Calculated properties

PET-OMAD-S (machine-learned potential) predicts that SnCdSTe (Pmm2, no. 25) (at the lattice parameters of CdHgSTe) has a lowest optical phonon at the zone centre (negative if imaginary) of -48.98 cm⁻¹.